Simulation summary

Task: estimate the PBE result for Pb7 S6 Se1 in C2/m (remark: doubtful).
Answer: average electron effective mass 0.15 m_0